First-principles data

With DFT (r2SCAN), we obtain for Au3Ag3Mg2 [Immm, orthorhombic] a states at Fermi level with spin-orbit coupling of 0.28 per eV per atom.